Simulation summary

According to DFT-r2SCAN, rhombohedral Co3 Hf2 Ru1 (R-3m) has a mean atomic spin moment of cobalt including its induced spin density of 1.39 Bohr magnetons.
At the r2SCAN+U level, monoclinic Cr1 N1 O5 Ta2 (Pc) shows a mean atomic spin moment of chromium including its induced spin density of 3 Bohr magnetons.
According to DFT-r2SCAN, tetragonal Cu1 Mn1 Sc1 Si2 (I-4m2) has a mean atomic spin moment of manganese including its induced spin density of 3.32 Bohr magnetons.
At the DFT-r2SCAN level, trigonal Fe2 Ga1 O9 Sr3 (P-3m1) shows a mean atomic spin moment of iron including its induced spin density of 3.49 Bohr magnetons.